Computed values

With r2SCAN, we obtain for Y$_{4}$CON$_{2}$ (I4/mmm) a cell volume per atom of 14.9 A^3/atom. Calculations on Ca$_{3}$MnN$_{3}$ (P6$_{3}$/m) with r2SCAN yield a cell volume per atom of 15.9 A^3/atom. With r2SCAN, we obtain for LaPdAlGe$_{2}$ (I-4m2) a cell volume per atom of 19.6 A^3/atom. With r2SCAN, we obtain for Co2NiRh (I4/mmm) a cell volume per atom of 11.8 A^3/atom. Calculations on Cs$_{2}$Pu$_{2}$F$_{7}$ (Cmmm) with r2SCAN yield a cell volume per atom of 21.5 A^3/atom. With r2SCAN, we obtain for Pd$_{4}$Au$_{5}$Zn$_{2}$ (P2/m) a cell volume per atom of 16.0 A^3/atom. With r2SCAN, we obtain for YZnAl (Pnma) a cell volume per atom of 20.4 A^3/atom. With r2SCAN, we obtain for Sc4Ga3Sn (Pmm2) a cell volume per atom of 20.9 A^3/atom. Calculations on Cu$_{2}$BSe$_{3}$ (Cmc2$_{1}$) with r2SCAN yield a cell volume per atom of 18.1 A^3/atom. Calculations on (ClO2)GeF5 (C2221) with r2SCAN+rVV10 yield a cell volume per atom of 13.2 A^3/atom. Calculations on La3PS6 (Cmc21) with r2SCAN+rVV10 yield a cell volume per atom of 26.9 A^3/atom. With r2SCAN+rVV10, we obtain for Ba$_{2}$GdCl$_{7}$ (P2$_{1}$/c) a cell volume per atom of 27.7 A^3/atom. Calculations on C$_{4}$H$_{12}$N$_{12}$Na$_{2}$O$_{6}$ (C2/m) with r2SCAN+rVV10 yield a cell volume per atom of 9.3 A^3/atom. Calculations on CaCuIn$_{6}$ (P4/mmm) with r2SCAN yield a cell volume per atom of 25.1 A^3/atom. Calculations on TlPu$_{2}$O$_{6}$ (P312) with r2SCAN+U yield a cell volume per atom of 14.8 A^3/atom. With r2SCAN, we obtain for Pu(SeO$_{3}$)$_{2}$ (P2$_{1}$/c) a cell volume per atom of 14.7 A^3/atom.